{"compound": "Rh2GeSi", "space_group": "No. 31", "method": "r2SCAN", "N_4d(EF) of Rh in states/(eV·Rh atom)": 0.50, "N_4s(EF) of Ge in states/(eV·Ge atom)": 0.035, "N_4p(EF) of Ge in states/(eV·Ge atom)": 0.20, "N_3p(EF) of Si in states/(eV·Si atom)": 0.18}